Computed values

1. barium hexaboride in Pm3̄m, Cl on the B site, x_Cl = 8.33%: DFT-HSE06 calculated gap between the highest occupied and lowest unoccupied levels 0.000 eV
2. MgHfPt₂Bi₂ in Fdd2, Zr on the Hf site, site fraction 1/4: DFT-HSE06 calculated gap between the highest occupied and lowest unoccupied levels 0.000 eV
3. Mg₂RuH₆ in Fm3̄m, neutral Ru vacancy, supercell of 72 atoms: DSH calculated gap between the highest occupied and lowest unoccupied levels 2.048 eV, net spin magnetisation per cell 2 μB, largest atomic spin magnetic moment 0.137 μB
4. 6H-silicon carbide in P6₃mc, Ge on the C site (site 1 of 3), x_Ge = 16.7%: WC calculated gap between the highest occupied and lowest unoccupied levels 0.000 eV
5. Cd7SnS2Se6 in Cm, neutral Cd vacancy (site 6 of 7), 32-atom cell: DFT-HSE06 calculated gap between the highest occupied and lowest unoccupied levels 0.000 eV
6. chalcopyrite copper gallium diselenide, Pt on the Cu site, x_Pt = 10%: DFT-r2SCAN calculated gap between the highest occupied and lowest unoccupied levels 0.144 eV
7. Ga₇As₅Sb₂ in R3m, Zn on the Ga site (site 6 of 7), x_Zn = 14.3%: DFT-r2SCAN calculated gap between the highest occupied and lowest unoccupied levels 0.000 eV
8. SrB2C2 in I4/mcm, Ga substituting for B, 1 in 16: PBEsol+D3(BJ) calculated gap between the highest occupied and lowest unoccupied levels 0.027 eV
9. V2O5 in Fdd2, neutral O vacancy (site 2 of 3), 28-atom cell: evGW0@PBEsol calculated gap between the highest occupied and lowest unoccupied levels 3.324 eV
10. In5Ga3As5Sb3 in Cm, neutral As-on-Ga antisite (site 2 of 3), 48-atom cell: vdW-DF-cx calculated gap between the highest occupied and lowest unoccupied levels 0.000 eV
11. K₂CaMgAs₂ in P4̄m2, Sn on the As site, site fraction 1/8: DFT-HSE06 calculated gap between the highest occupied and lowest unoccupied levels 0.733 eV, net spin magnetisation per cell 1 μB, largest atomic spin magnetic moment 0.313 μB
12. Pb₄SnS₄Se in Cm, neutral F interstitial defect, supercell of 30 atoms: DFT-PBEsol calculated gap between the highest occupied and lowest unoccupied levels 0.000 eV
13. Cd5ZnS5Se in Cm, As substituting for S (site 1 of 5), 20% As: DFT-PBEsol calculated gap between the highest occupied and lowest unoccupied levels 0.000 eV
14. Cd₃Hg₃SeTe₅ in P1, neutral Hg vacancy (next to 4 Te), supercell of 24 atoms: DFT-PBEsol calculated gap between the highest occupied and lowest unoccupied levels 0.000 eV
15. Nb₃Al₂C in P4₁32, Zn on the Al site, x_Zn = 6.25%: DFT-PBEsol calculated gap between the highest occupied and lowest unoccupied levels 0.000 eV
16. orthorhombic Cu₃AsS₄, Se on the As site, site fraction 1/4: DFT-HSE06 calculated gap between the highest occupied and lowest unoccupied levels 0.000 eV
17. Ga₇As₄Sb₃ in Cm, neutral Sb vacancy (site 3 of 3), supercell of 28 atoms: DFT-PBEsol calculated gap between the highest occupied and lowest unoccupied levels 0.000 eV
18. WMoS4 in P-6m2, neutral S-on-W antisite, 24-atom cell: HSE06+D3(BJ) calculated gap between the highest occupied and lowest unoccupied levels 0.351 eV
19. GeSi₃ in Pmm2, neutral Si vacancy (next to 2 Ge and 2 Si), supercell of 32 atoms: DFT-PBEsol calculated gap between the highest occupied and lowest unoccupied levels 0.000 eV
20. TiMoSTe₃ in P3m1, vanadium on the Ti site, site fraction 1/4: rVV10 (remark: doubtful: the moment doesn't fit the electron count, so bands are partly filled on this k-mesh) calculated gap between the highest occupied and lowest unoccupied levels 0.000 eV
21. Nb₃Ga₂C in P4₁32: DFT-HSE06 calculated gap between the highest occupied and lowest unoccupied levels 0.000 eV
22. Cd₆S₂SeTe₃ in P3m1: WC calculated gap between the highest occupied and lowest unoccupied levels 0.017 eV
23. In₇GaPAs₇ in P1, Te on the As site (site 5 of 7), site fraction 1/14: DFT (LDA) calculated gap between the highest occupied and lowest unoccupied levels 0.000 eV
24. In₅Al₂As₇ in I4̄m2, Pb on the In site (site 1 of 3), site fraction 1/10: AM05 calculated gap between the highest occupied and lowest unoccupied levels 0.000 eV